Simulation summary

Compound	Symmetry	System	Theory	Remark	Surface energy [J/m²]	observed
Al1 Au2 Sn1 (11$\bar{2}$0) surface	P$\bar{6}$m2, hexagonal	film thickness 4.1 Å	GGA-PBEsol	-	0.72	-
TiGeSi	C2/c	(010) surface, 8.3 Å film	RPBE	doubtful: it includes the strain energy of another functional's geometry	1.23	-
Ge2 Pb1 Sn3 (010) surface	Imm2, orthorhombic	film thickness 13.4 Å	PET-OMAD-S (machine-learned potential)	-	0.72	-
ordered In$_{0.25}$Al$_{0.75}$ (0001) surface	P6$_3$/mmc, hexagonal	film thickness 12.8 Å	GGA-PBE	-	0.50	-
Cu2As	P4/nmm	(001) surface, 11.9 Å film	PET-OMat-S (machine-learned potential)	-	0.63	-
galena (lead sulfide)	Fm$\bar{3}$m, cubic	(001) surface, film thickness 9.0 Å	GGA-PBE	-	0.24	-
orthorhombic MnP	Pnma	(100) surface, 5.2 Å film	PET-OMat-S (machine-learned potential)	-	2.28	-
Al2 Ba1 Si2 (010) surface	Pnma, orthorhombic	film thickness 6.4 Å	MACE-MPA-0 (machine-learned potential)	-	0.76	-
ordered In$_{0.5}$Ga$_{0.5}$N (100) surface	Pmn2$_1$, orthorhombic	film thickness 8.5 Å	PET-OMat-S+D3(BJ) (machine-learned potential)	-	1.61	-
Mo2 Nb2 W1 (0001) surface	R$\bar{3}$m, rhombohedral	film thickness 9.2 Å	GGA-PBEsol	-	3.51	-
anatase titanium dioxide (110) surface	-	film thickness 4.0 Å	GGA-PBE	doubtful: it includes the strain energy of another functional's geometry	1.43	TiO2 (anatase, I41/amd): mean surface energy = 0.7 J/m²
Hf1 Nb1 O4 (010) surface	Pmmn, orthorhombic	film thickness 5.4 Å	GGA-PBE	-	1.20	-
Ge2 Ni1 Pd1 (100) surface	Pmn2$_1$, orthorhombic	film thickness 7.0 Å	GGA-PBEsol	-	1.50	-
B19 MoIr (001) surface	Pmma, orthorhombic	film thickness 9.6 Å	PET-OMAD-S (machine-learned potential)	-	2.65	-
L12 Ni$_3$Fe (111) surface	-	film thickness 4.1 Å	GGA-PBE	-	2.02	-
CdSnP$_2$ (cadmium tin phosphide)	P3m1, trigonal	(11$\bar{2}$0) surface, film thickness 6.2 Å	GGA-PBEsol	-	0.55	-
ordered Ta$_{0.5}$Nb$_{0.5}$C (11$\bar{2}$0) surface	R$\bar{3}$m, rhombohedral	film thickness 7.9 Å	PET-MAD-S 1.6 (machine-learned potential)	-	3.50	-
Cu1 In2 (010) surface	C2/m, monoclinic	film thickness 5.2 Å	PET-OMAD-S (machine-learned potential)	-	0.68	-
Hf2 Lu1 Zr1 (11$\bar{2}$0) surface	P$\bar{6}$m2, hexagonal	film thickness 4.8 Å	GGA-PBE	doubtful: it includes the strain energy of another functional's geometry	1.55	-
chromium vanadate-III (110) surface	-	film thickness 4.6 Å	PET-OMat-S+D3(BJ) (machine-learned potential)	-	0.62	-
Al1 Ga2 P3 (11$\bar{2}$0) surface	P3m1, trigonal	film thickness 5.8 Å	PET-MAD-S 1.6 (machine-learned potential)	-	0.98	-
PtAgCuZn	Pmm2	(110) surface, 11.2 Å film	GGA-PBEsol	-	1.29	-
WRuO4	P-421m	(001) surface, 11.3 Å film	r2SCAN meta-GGA	-	1.78	-
Cu1 Ir2 (101) surface	I4/mcm, tetragonal	film thickness 5.3 Å	PET-OMAD-S (machine-learned potential)	-	1.80	-
Al1 In2 Sb3 (100) surface	I$\bar{4}$m2, tetragonal	film thickness 4.5 Å	MACE-MPA-0 (machine-learned potential)	-	0.37	-
Fe1 Ni1 (001) surface	Pmma, orthorhombic	film thickness 17.2 Å	PET-OMat-S (machine-learned potential)	-	2.06	-
Al2 Ge2 La1 (11$\bar{2}$0) surface	P$\bar{3}$m1, trigonal	film thickness 6.5 Å	vdW-DF-C09	-	1.14	-
delafossite LaCuO2	R-3m	(11-20) surface, 3.8 Å film	PET-MAD-S 1.6 (machine-learned potential)	-	0.77	-
CoFe	Cmmm	(010) surface, 8.0 Å film	SevenNet-l3i5 (machine-learned potential)	-	2.54	-
body-centered cubic tantalum (111) surface	-	film thickness 4.7 Å	GGA-PBE	doubtful: it includes the strain energy of another functional's geometry	2.74	Ta (Im-3m): mean surface energy = 2.5 J/m² (solid at melting point)
Co1 P1 W1 (010) surface	Pnma, orthorhombic	film thickness 5.6 Å	rev-vdW-DF2	doubtful: it includes the strain energy of another functional's geometry	2.84	-
ZnGa$_2$S$_4$ (zinc thiogallate)	I$\bar{4}$2m, tetragonal	(101) surface, film thickness 9.3 Å	r2SCAN meta-GGA	doubtful: it includes the strain energy of another functional's geometry	0.63	-